Computed values

Calculations on BaFPRh (P4/nmm, No. 129) with r2SCAN yield a magnetic moment per atom of 0.09 Bohr magnetons per atom.
With r2SCAN+rVV10, we obtain for K2SSe2V (P-1, No. 2) a per-atom electron population of the occupied K(3p) states of 6.0, a K 3p-band center vs. VBM (occupied states) of -13.84 eV, a per-atom electron population of the occupied V(3d) states of 3.8, a V 3d-band center vs. VBM (occupied states) of -2.39 eV, a per-atom electron population of the occupied Se(4p) states of 4.9 and a Se 4p-band center vs. VBM (occupied states) of -2.16 eV.
With r2SCAN, we obtain for B2GeNi5 (I4/mcm, No. 140) an enthalpy of formation of -0.25 eV atom⁻¹.
Calculations on MnAs2O4 (P42/mbc) with r2SCAN+U yield an electron DOS mass mde of 1.1 m₀, a Nc at room temperature of 2.8e+19 cm^-3, a spacing of the two lowest conduction bands in the spin channel of the CBM of 0.21 eV, a hole mass of 5.9 m₀, a hole density-of-states effective mass of 15 m₀ and a VB effective density of states at room temperature of 1.5e+21 cm^-3.